We ran r2SCAN meta-GGA on an O atom (bonded to 1 Ga and 3 Zn; 3.36 Å from the defect) at an O vacancy (charge 0; the missing O was bonded to 1 In, 1 Ga and 1 Zn; nearest metals Zn at 1.7 Å, In at 1.7 Å, Ga at 2.8 Å, In at 3.1 Å and Ga at 3.3 Å) in low-density amorphous InGaZnO₄ (5.24 g/cm³) (remark: not checked against measurements; a learned potential made the glass; with the core hole its sign may differ) and found that its initial-state O 1s binding-energy shift (relative to its element's mean in the defect-free film) is 0.01 eV and its initial-state O 1s binding-energy shift (relative to the same atom without the defect) is 0.01 eV.
We ran B3LYP-D4/C-PCM with no outer waters on [TiO(C₃H₄O₄)(H₂O)₄]²⁺ in aqueous solution (distorted octahedral, singlet, ligand bound by 1 carboxyl O, protonated at carboxyl O ×2; ligand, in any protonation state: malonate) and found that its O-H bond length of the most positive H is 0.972 Å, its zero-point energy is 476.2 kJ/mol and its coordination number of Ti is 6.
We ran B2GP-PLYP-D3(BJ)//ωB97X-D3(BJ) on gaseous BF(NH2) (name: amidofluoroboron) (remark: not checked against measurements) and found that its vertical ionization energy is 8.83 eV, its adiabatic ionization energy is 7.17 eV, its vertical electron affinity is 0.11 eV, its adiabatic electron affinity is 0.32 eV and its anion vertical detachment energy is 0.62 eV.
We ran r2SCAN+rVV10 on one Ir atom on free-standing monolayer 1H-MoSe2 with two neighbouring empty Se columns (where it lands) (remark: this method missed its lab check) and found that its distance from the sheet's mid-plane is 1.25 Å.
When the reaction Mo((CH3)3CN)2(N(CH3)2)2* → Mo((CH3)3CN)2(CH3NCH2)(N(CH3)2)* + H* on Mo(110) precovered with 9.1 O per nm² (1.75 nm² cell) is calculated with optB88-vdW//rev-vdW-DF2 (remark: the same calculation in rev-vdW-DF2 missed its lab check on clean surfaces' barriers; the layer rearranges into a higher form than its reference, and a lower one may exist; the barrier may be too high, as the path starts above the reactants' lowest state), the activation barrier from the adsorbed reactant is 0.58 eV.
When a C atom (in a molecule with no bond to the surface; bonded to 3 H and C; one of 3 alike) of intact adsorbed tBuCOOH on amorphous SiO₂ with 4.1 OH groups/nm² (coverage 0.69 per nm²) is calculated with r2SCAN ΔSCF on r2SCAN+rVV10 geometries (remark: its lab check passed, but had no case like this; one small patch, and a learned potential made the glass; the surface is metastable, as it has a lower form), the core-level C 1s binding energy (from the vacuum level of the adsorbate-free surface, calibrated to one measured line) is 290.11 eV.
We ran ωB97M-V//ωB97X-D3(BJ) on the gas-phase ion-pair formation e⁻ + ZrEtCl2 → ZrEtCl⁺ + Cl⁻ + e⁻ (remark: not checked against measurements) and found that its thermochemical threshold energy at 0 K is 8.09 eV.
We ran ωB97M-V/SMD//B3LYP-D4 on aqueous Y-O scission with F⁻ as the etching species (YCl₂(H₂O)-OY(OH)₂(H₂O) cluster for Y₂O₃) (3 further explicit waters, etchant at 1 mol/L, a path on which the metal first binds the new group) (remark: this method missed its lab check; includes the metal's uptake of water; the metal may hold too few waters; forms with a further bridge, which can be much lower, were left out) and found that its Gibbs energy of the reactant complex relative to the separated reactants (25 °C) is -89.6 kJ/mol, its Gibbs energy of the first transition state relative to the separated reactants (Y-F forms, 25 °C) is -61.8 kJ/mol, its Gibbs energy of the intermediate relative to the separated reactants (with the bond whole and a new group other than water on the metal, 25 °C) is -102.3 kJ/mol, its Gibbs energy of the second transition state relative to the separated reactants (Y-O breaks, 25 °C) is -49.0 kJ/mol and its Gibbs energy of the product complex relative to the separated reactants (25 °C) is -56.0 kJ/mol.
When the P21/c monoclinic phase of ZrO₂ with In dopants on 6.25% of cation sites and Nb co-dopants on 6.25% (stress-free, one quasi-random Zr28In2Nb2O64 cell) is calculated with r2SCAN+rVV10, the monoclinic angle is 99.0 degrees and the volume per cation site is 34.89 Å³.
When the gas-phase dissociative ionization e⁻ + MgI(OH) → Mg(OH)⁺ + I + 2 e⁻ is calculated with CCSD(T)//ωB97X-D3(BJ) (remark: not checked against measurements), the thermochemical threshold energy at 0 K is 10.81 eV.
We ran PBE0-D3(BJ)/SMD//B3LYP-D4 with 12 explicit outer waters on [SiO₂(OH)₂]2- + C₄H₆O₆ = [Si(C₄H₃O₆)(OH)₃]2- + H₂O (aqueous) (ligand, in any protonation state: L-tartrate) (remark: not checked against measurements, and ωB97M-V/SMD's mean absolute error on binding constants is 1.8 log units) and found that its log10 of the equilibrium constant at 25 °C is 15.6.
When gaseous Ru(cymene)(chd) (10 Pa in 100 Pa of N2, chd: 1,3-cyclohexadiene, cymene: p-cymene) is calculated with unimolecular rate theory on ωB97M-V//PBE0-D3(BJ) (remark: this method missed its lab check on main-group rates; faster routes may be missing; unsure, as CCSD(T) disagrees), the log10 of an upper bound on the total one-step unimolecular decomposition rate in s⁻¹ (100 °C) is -23.1, the log10 of an upper bound on the total one-step unimolecular decomposition rate in s⁻¹ (200 °C) is -13.9, the log10 of an upper bound on the total one-step unimolecular decomposition rate in s⁻¹ (300 °C) is -7.8, the log10 of an upper bound on the total one-step unimolecular decomposition rate in s⁻¹ (400 °C) is -3.6 and the temperature at which an upper bound on the total one-step unimolecular decomposition rate reaches 0.01 s⁻¹ is 450 °C.